First-principles data

compound	symmetry	functional	result
Zr6VBi2	P-62m	r2SCAN meta-GGA	volume dependence of the magnetic moment, ∂ln m/∂ln V 4.97; bulk modulus B 95.8 GPa
CoIr2	C2/m	r2SCAN meta-GGA	formation energy per atom 0.03 eV per atom